DFT results

Q: What does PBEsol give for In$_5$GaAl$_3$Sb$_3$As$_6$ (P31m)?
A: The density is 5.116 g/cm³, the mean distance to the nearest neighbour is 2.573 Å, the lattice constant a is 7.405 Å, the lattice constant c is 10.52 Å, the mean distance from Ga to its 4 nearest neighbours is 2.558 Å and the mean distance from In to its 4 nearest neighbours is 2.663 Å.

Q: What does PET-OMat-S (machine-learned potential) give for Au$_3$In(100) surface (Pmmn) (7.1 Å film)?
A: The surface energy is 0.54 J/m2.